Crystal, Space group, System, Theory, Remark, Result
MgO, Fm-3m, "Mn migration by the interstitial mechanism, path: the lowest for long-range travel, charge +2", PBEsol, a rival form or path lies close; the supercell may bias an open shell's anisotropy; not checked against measurements, "minimum eigenvalue of ΔPij = Pij(saddle) − ⟨Pij(ground state)⟩, averaged over orientations, P being the elastic dipole tensor (positive for expansion) -16.6 eV; ΔP2 (ΔP1 ≤ ΔP2 ≤ ΔP3), principal values of the saddle-point elastic dipole minus the orientation-averaged ground-state dipole, positive = expansive 6.9 eV; maximum eigenvalue of the elastic dipole difference P_saddle − ⟨Pgs⟩, with ⟨ ⟩ the average over orientations (positive = expansive) 10.7 eV"
low quartz (SiO2), -, "substitutional B impurity at the Si site neighboring a Li interstitial (B_Si–Li_i), charge +1, spin 1/2, about C1 symmetry, nucleus: Li with 4 O at 1.90 to 2.07 Å, part of the defect, 1.9 Å from the atom with the most spin", HSE06, -, smallest-magnitude principal component of the ⁷Li HFC tensor 2.97 MHz; A(⁷Li) principal value (middle in magnitude) -6.33 MHz; ⁷Li principal hyperfine coupling constant of largest magnitude -7.14 MHz
CaF2(111), -, "ligand transfer F* + AlCl(CH3)2 → CH3* + AlFCl(CH3), which hands CH3 to a top Ca atom (originally bonded to 7 F), 1.52 nm² cell", rev-vdW-DF2//r2SCAN+rVV10, r2SCAN+rVV10 missed its lab check on barriers; a lower path may exist; no saddle was found; the barrier may be largely the molecule's release from another site, activation energy from the adsorbed state 2.71 eV
Cu interstitial near the SiO2/Si3N4 interface, -, "0.5 Å into the amorphous SiO2 from interface 2, bonded to 2 N + 2 O at charge +2, bonded to 1 N + 1 O + 2 Si at charge -1, Fermi level at the VBM of amorphous Si3N4, against fcc Cu", HISS, one site in one model; a hybrid's energy for a metal is a doubtful reference; not checked against measurements, "ΔEf, charge state +2 -0.66 eV; ΔEf, charge state 0 3.41 eV"
single Sb atom adsorbed on Si(111) with a monolayer of Cl (one atop each top-layer Si atom), -, -, HSE06//r2SCAN+rVV10, "the same calculation in r2SCAN+rVV10 missed its lab check on barriers; a barrier under about 0.01 eV isn't resolved; the adatom is metastable, as it's lower once it enters or rearranges the surface", Ea for hopping along the fast-diffusion direction 0.004 eV
gas-phase dissociation ZrH(vinyl)3⁺ (rearranged) → ZrH(vinyl)2⁺ + C2H3, -, -, ωB97M-V//ωB97X-D3(BJ), not checked against measurements, dissociation energy at 0 K 3.75 eV
Ru, P63/mmc, "ordered alloy with Zn on 1 of 16 Ru sites, neutral Ru15Zn cell of symmetry P-6m2, in tension along [0001], other stresses relaxed", r2SCAN, "run without spin, though a magnetic state lies lower at the highest stress", dilatation at 15% applied strain in tension 8.5 %; dilatation at 17.5% applied strain in tension 9.9 %
adsorbate-free Ir(111) surface, -, "ordered monolayer of the thiol C6HF5S (R-SH → RS* + ½ H2, R = pentafluorophenyl), 3.93 × 10¹⁴ molecules/cm², 2 per cell", rev-vdW-DF2, this kind of calculation missed its lab check, "z_max(molecules) − z_max(uncoated surface), excluding H atoms 6.9 Å"
interstitial H near the interface of ZrO2/SiO2 on Si(001), -, "0.7 Å into the amorphous SiO2 from interface 2, the first interface of SiO2 with ZrO2, bonded to 1 O at charge +1, bonded to 2 Zr at charge -1, Fermi level at the VBM of Si, against H2 molecules", HSE06, one site in one model; its depth differs with its charge; not checked against measurements, "ΔEf, charge state -1 0.83 eV"
excess Ni atom in non-crystalline La2O3, -, mean over the most stable site of each cell, r2SCAN, not checked against measurements; a learned potential made the glass, E(+3/+2) - E_VBM 0.54 eV; E(+2/+1) - E_VBM 1.69 eV
monoclinic Ga2O3, -, "substitutional Ca impurity at the Ga site neighboring a substitutional N impurity at the O site (Ca_Ga–N_O), charge +3, at a 6-fold site of Ga and a 3-fold site of O, C1 symmetry, local vibrational mode: the 2nd highest of 2, an asymmetric O-N-O stretch", r2SCAN, "its lab check passed, but had no case like this", harmonic vibrational frequency 919 cm-1; harmonic vibrational frequency with the defect's ¹⁴N replaced by ¹⁵N 900 cm-1
gaseous MoCl5(thf), -, name: pentachloro(tetrahydrofuran)molybdenum, ωB97X-D3(BJ), -, minimum center–ligand bond length r(Mo–Cl) 2.224 Å; longest Mo(center)–Cl(ligand) distance 2.304 Å; d(Mo–O) 2.189 Å; smallest angle subtended at molybdenum by two bonded chlorine atoms 89 deg; widest Cl–Mo–Cl angle 177 deg; minimum Cl-Mo-O angle 82 deg
gas-phase dissociation ScCl3(PMe3)⁻ → ScCl3⁻ + PMe3, -, -, ωB97M-V//ωB97X-D3(BJ), not checked against measurements, dissociation energy at 0 K 0.45 eV
gaseous CuC3F5O2 in the saturated vapor over solid Cu4(C3F5O2)4 (C3F5O2 has SMILES O=C([O-])C(F)(F)C(F)(F)F), -, "P-1 molecular crystal, primitive cell of 2 formula units, disorder represented by an ordered model", PBE0-D4//rev-vdW-DF2, "the same calculation in rev-vdW-DF2 missed its lab check on differences between like compounds; melting and decomposition are ignored; this method overstates metal-organics' vapor pressures, on average over tenfold; the crystal's bond lengths may be wrong, to judge by measurements; a very soft mode may overstate the entropy and pressure", vapor mole fraction yi at P_sat = 1 Torr 2e-15
"dissociative ionization of the gas-phase pyridine adduct WOCl4·py by electron impact into WOCl3·py⁺, neutral Cl and 2 electrons", -, py: pyridine, ωB97M-V//ωB97X-D3(BJ), not checked against measurements, thermodynamic threshold (T = 0 K) 9.86 eV
the gas-phase protolysis Rh(CH3O)2Cl + CH3OH → Rh(CH3O)3 + HCl, -, -, transition-state theory with Eckart tunneling on r2SCAN-D4//ωB97X-D3(BJ), the same calculation in ωB97M-V missed its lab check on rates, log10 of the high-pressure-limit rate constant (cm³ molecule⁻¹ s⁻¹) at 100 °C -20.1; log10 of the high-pressure-limit rate constant (cm³ molecule⁻¹ s⁻¹) at 200 °C -18.9; log10 of the high-pressure-limit rate constant (cm³ molecule⁻¹ s⁻¹) at 300 °C -18.1; log10 of the high-pressure-limit rate constant (cm³ molecule⁻¹ s⁻¹) at 400 °C -17.5